Compound & Space group & Case & Theory & Result \\
\hline
CsSrBiBr$_{6}$ & P312 & (11$\bar{2}$0) facet, 15.3 Å thick film & DFT-PBEsol & average nearest-neighbor distance 2.901 angstrom; z$_{max}$ − z$_{min}$ of the slab's atomic positions 14.14 angstrom; minimum interatomic distance 2.610 angstrom \\
LaYAl$_{2}$ & P4/mmm & (110) facet, 10.3 Å thick film & DFT-r2SCAN & average nearest-neighbor distance 3.133 angstrom; z$_{max}$ − z$_{min}$ of the slab's atomic positions 8.576 angstrom; minimum interatomic distance 3.076 angstrom \\
Ba$_{2}$AuCu & Fm$\bar{3}$m & (110) facet, 11.0 Å thick film & DFT-r2SCAN & average nearest-neighbor distance 3.226 angstrom; z$_{max}$ − z$_{min}$ of the slab's atomic positions 8.716 angstrom; minimum interatomic distance 3.181 angstrom \\
TaSnS$_{4}$ & C2/m & sheet, 5 ML & rVV10 & average nearest-neighbor distance 2.505 angstrom; thickness between the outermost atoms 25.78 angstrom; average interlayer spacing 5.713 angstrom \\
YCoGe$_{2}$ & Cmcm & (001) facet, 4.1 Å thick film & DFT-PBEsol & average nearest-neighbor distance 2.474 angstrom; z$_{max}$ − z$_{min}$ of the slab's atomic positions 2.878 angstrom; minimum interatomic distance 2.290 angstrom \\
Cs$_{2}$PtF$_{6}$ & P$\bar{3}$m1 & (10$\bar{1}$0) facet, 10.7 Å thick film & DFT-HSE06 & average nearest-neighbor distance 2.204 angstrom; z$_{max}$ − z$_{min}$ of the slab's atomic positions 8.771 angstrom; minimum interatomic distance 1.935 angstrom \\
YbAl$_{2}$Si$_{2}$ & P$\bar{3}$m1 & (11$\bar{2}$0) facet, 4.1 Å thick film & DFT-r2SCAN & average nearest-neighbor distance 2.559 angstrom; z$_{max}$ − z$_{min}$ of the slab's atomic positions 2.446 angstrom; minimum interatomic distance 2.475 angstrom \\
Fe$_{3}$Pd$_{5}$ & P4/mmm & (110) facet, 7.6 Å thick film & DFT-PBEsol & average nearest-neighbor distance 2.545 angstrom; z$_{max}$ − z$_{min}$ of the slab's atomic positions 5.796 angstrom; minimum interatomic distance 2.490 angstrom \\
ScGe & Pnma & (001) facet, 8.1 Å thick film & DFT-r2SCAN & average nearest-neighbor distance 2.654 angstrom; z$_{max}$ − z$_{min}$ of the slab's atomic positions 7.086 angstrom; minimum interatomic distance 2.546 angstrom \\
AgCuIn$_{2}$Te$_{4}$ & I$\bar{4}$2m & (100) facet, 15.8 Å thick film & DFT-HSE06 & average nearest-neighbor distance 2.661 angstrom; z$_{max}$ − z$_{min}$ of the slab's atomic positions 16.53 angstrom; minimum interatomic distance 2.562 angstrom \\
Y3Se2 & R-3m & (11-20) surface, 7.8 Å film & DFT-r2SCAN & average nearest-neighbor distance 2.795 angstrom; z$_{max}$ − z$_{min}$ of the slab's atomic positions 6.258 angstrom; minimum interatomic distance 2.731 angstrom \\
ZrTa$_{2}$WC$_{4}$ & - & (11-20) film, approximately 8 Å thick, with V on the outermost Ta sites & DFT-PBEsol & average nearest-neighbor distance 2.075 angstrom; thickness between the outermost atoms 6.380 angstrom; d$_{NN}$ between a substituted site and the rest of the film 1.906 angstrom \\